Computed values

SevenNet-0 (machine-learned potential) gives monoclinic CoPt₂Ni₈ (C2/m) a formation enthalpy of 0.0 eV/atom.